Calculated properties

[r2SCAN meta-GGA] HfTaTe₆Zr (Cm, #8) (remark: doubtful: it includes the strain energy of another functional's geometry): E_mix (ref. Hf₂TaTe₆ and Zr₂TaTe₆, both C2/m) = -0.402 meV atom⁻¹